Simulation summary

1. SnCdLi2Br6 in R3, #146: r2SCAN+rVV10 shifted to the HSE06 gap energy at which direct absorption first reaches 1 per micrometre 3.49 eV, calculated optical absorption onset relative to E_g 0.13 eV, energy at which direct absorption first reaches 10 per micrometre 3.57 eV, α_direct at λ = 589 nm 0.00 per μm, photovoltaic efficiency limit of a 0.5 μm film from direct optical transitions 1.2 %